| Formula | Space group | Functional | Net moment [μB/atom] |
|---|---|---|---|
| La$_{7}$ReCl$_{12}$ | #148 | r2SCAN+rVV10 | 0.00 |
| Ba$_{4}$In$_{2}$O | #2 | r2SCAN meta-GGA | 0.00 |
| Ba$_{3}$Sr$_{2}$Ag | #71 | r2SCAN meta-GGA | 0.00 |
| ordered LaGe$_{0.5}$Si$_{0.5}$ | #12 | r2SCAN meta-GGA | 0.00 |